First-principles data

Q: What does r²SCAN+rVV10 give for Rb₂SiSe₃ (C2/m, #12)?
A: The distance between the nearest silicon and selenium atoms is 2.22 Å and the distance between the nearest rubidium and selenium atoms is 3.36 Å.

Q: What does r²SCAN+rVV10 give for tantalum diselenide (Pm, #6)?
A: The distance between the nearest tantalum and selenium atoms is 2.59 Å.

Task: estimate the r²SCAN result for LiRaB3S6 (Cc).
Answer: distance between the nearest boron and sulfur atoms 1.78 Å, distance between the nearest lithium and sulfur atoms 2.45 Å and distance between the nearest radium and sulfur atoms 3.27 Å

Task: estimate the r²SCAN result for Nb3Mn7FeIn (P3m1).
Answer: distance between the nearest manganese and iron atoms 2.42 Å, distance between nearest manganese atoms 2.43 Å, distance between the nearest niobium and manganese atoms 2.85 Å, distance between nearest niobium atoms 2.85 Å and distance between the nearest manganese and indium atoms 2.91 Å

Task: estimate the r²SCAN result for Ba₃AlO₄F (Pnma, #62).
Answer: distance between the nearest aluminum and oxygen atoms 1.75 Å, distance between the nearest barium and oxygen atoms 2.65 Å and distance between the nearest barium and fluorine atoms 2.79 Å

Q: What does r²SCAN+rVV10 give for RhIBr2 (C2/m)?
A: The distance between the nearest rhodium and bromine atoms is 2.49 Å and the distance between the nearest rhodium and iodine atoms is 2.63 Å.

Q: What does r²SCAN+U give for AcCr₄Am₃O₁₂ (Pm, #6)?
A: The distance between the nearest chromium and oxygen atoms is 1.96 Å, the distance between the nearest americium and oxygen atoms is 2.37 Å and the distance between the nearest actinium and oxygen atoms is 2.48 Å.

Q: What does r²SCAN give for ordered Ta₀.₅Nb₀.₅Pd (Pmmm, #47)?
A: The distance between nearest palladium atoms is 2.78 Å, the distance between nearest niobium atoms is 2.80 Å and the distance between nearest tantalum atoms is 2.80 Å.

Task: estimate the r²SCAN result for BaPtSi₂ (R-3m, #166).
Answer: distance between the nearest platinum and silicon atoms 2.49 Å and distance between the nearest barium and silicon atoms 3.32 Å

Task: estimate the r²SCAN+rVV10 result for Y₆BTe₅ (C2/m, #12).
Answer: distance between the nearest yttrium and boron atoms 2.62 Å and distance between the nearest yttrium and tellurium atoms 3.05 Å

Task: estimate the r²SCAN result for SrTaO2N (Pmn21).
Answer: distance between the nearest tantalum and nitrogen atoms 1.91 Å, distance between the nearest tantalum and oxygen atoms 2.01 Å and distance between the nearest strontium and oxygen atoms 2.55 Å

Q: What does r²SCAN+U give for Pm₃FeO₆ (Cmc2₁, #36)?
A: The distance between the nearest iron and oxygen atoms is 1.89 Å and the distance between the nearest promethium and oxygen atoms is 2.29 Å.

Task: estimate the r²SCAN result for Ac₂UPuN₄ (P2/m, #10).
Answer: distance between the nearest uranium and nitrogen atoms 2.28 Å, distance between the nearest plutonium and nitrogen atoms 2.49 Å and distance between the nearest actinium and nitrogen atoms 2.73 Å

Q: What does r²SCAN+rVV10 give for KReBr₆ (C2/c, #15)?
A: The distance between the nearest rhenium and bromine atoms is 2.46 Å and the distance between the nearest potassium and bromine atoms is 3.30 Å.

Task: estimate the r²SCAN result for V₂WP₃ (Pmc2₁, #26).
Answer: distance between the nearest vanadium and phosphorus atoms 2.31 Å and distance between the nearest tungsten and phosphorus atoms 2.47 Å

Task: estimate the r²SCAN result for VCrPd₄ (P4/mmm, #123).
Answer: distance between the nearest vanadium and palladium atoms 2.65 Å and distance between the nearest chromium and palladium atoms 2.68 Å

Task: estimate the r²SCAN+rVV10 result for Fr₂LiNbS₄ (P-1, #2).
Answer: distance between the nearest niobium and sulfur atoms 2.26 Å, distance between the nearest lithium and sulfur atoms 2.43 Å and distance between the nearest francium and sulfur atoms 3.49 Å

Task: estimate the r²SCAN result for CaSc₄Ga₅ (P4/mmm, #123).
Answer: distance between the nearest scandium and gallium atoms 2.88 Å and distance between the nearest calcium and gallium atoms 3.13 Å

Task: estimate the r²SCAN+rVV10 result for C₁₄H₁₀N₂O₄PtS₄ (P-1, #2).
Answer: distance between the nearest nitrogen and hydrogen atoms 1.04 Å, distance between the nearest hydrogen and carbon atoms 1.08 Å, distance between the nearest carbon and oxygen atoms 1.22 Å, distance between nearest carbon atoms 1.37 Å, distance between the nearest carbon and sulfur atoms 1.71 Å and distance between the nearest platinum and sulfur atoms 2.28 Å

Q: What does r²SCAN+rVV10 give for Na₃Ca₂TaSe₆ (C2/m, #12)?
A: The distance between the nearest tantalum and selenium atoms is 2.60 Å, the distance between the nearest calcium and selenium atoms is 2.90 Å and the distance between the nearest sodium and selenium atoms is 2.90 Å.

Task: estimate the r²SCAN+rVV10 result for (C₁₀H₆)(C₈H₄N₂) (P-1, #2).
Answer: distance between the nearest carbon and hydrogen atoms 1.07 Å, distance between the nearest carbon and nitrogen atoms 1.16 Å and distance between nearest carbon atoms 1.21 Å

Q: What does r²SCAN+rVV10 give for TlSrI₃ (Cmcm, #63)?
A: The distance between the nearest strontium and iodine atoms is 3.23 Å and the distance between the nearest thallium and iodine atoms is 3.44 Å.

Task: estimate the r²SCAN result for Sc3RuSi3 (C2/m).
Answer: distance between the nearest ruthenium and silicon atoms 2.33 Å, distance between nearest silicon atoms 2.44 Å and distance between the nearest scandium and silicon atoms 2.76 Å

Q: What does r²SCAN give for Ti₂VSb (P4₂/mmc, #131)?
A: The distance between nearest titanium atoms is 2.54 Å, the distance between nearest vanadium atoms is 2.59 Å and the distance between the nearest titanium and antimony atoms is 2.87 Å.

Task: estimate the r²SCAN+rVV10 result for SbSCl9 (C2/m).
Answer: distance between the nearest sulfur and chlorine atoms 2.00 Å and distance between the nearest antimony and chlorine atoms 2.35 Å

Q: What does r²SCAN give for MgNiZn (Imma, #74)?
A: The distance between the nearest nickel and zinc atoms is 2.45 Å and the distance between the nearest magnesium and nickel atoms is 2.79 Å.

Q: What does r²SCAN give for Mg₄GaSn₃ (P4/mmm, #123)?
A: The distance between the nearest magnesium and gallium atoms is 2.92 Å and the distance between the nearest magnesium and tin atoms is 3.17 Å.

Task: estimate the r²SCAN result for Ni₁₂AlGe₃ (P4/mmm, #123).
Answer: distance between the nearest nickel and germanium atoms 2.49 Å, distance between nearest nickel atoms 2.49 Å and distance between the nearest nickel and aluminum atoms 2.50 Å

Task: estimate the r²SCAN result for TbDyAg₂O₄ (P-3m1, #164).
Answer: distance between the nearest silver and oxygen atoms 2.06 Å, distance between the nearest dysprosium and oxygen atoms 2.28 Å and distance between the nearest terbium and oxygen atoms 2.29 Å

Task: estimate the r²SCAN result for Ac₂ONF (P3m1, #156).
Answer: distance between the nearest actinium and nitrogen atoms 2.42 Å, distance between the nearest actinium and oxygen atoms 2.48 Å and distance between the nearest actinium and fluorine atoms 2.83 Å

Q: What does r²SCAN+rVV10 give for Lu₂CI₂ (R-3m, #166)?
A: The distance between the nearest lutetium and carbon atoms is 2.51 Å and the distance between the nearest lutetium and iodine atoms is 3.03 Å.

Task: estimate the r²SCAN+rVV10 result for La₂U₂Se₉ (Pmma, #51).
Answer: distance between nearest selenium atoms 2.68 Å, distance between the nearest uranium and selenium atoms 2.88 Å and distance between the nearest lanthanum and selenium atoms 3.03 Å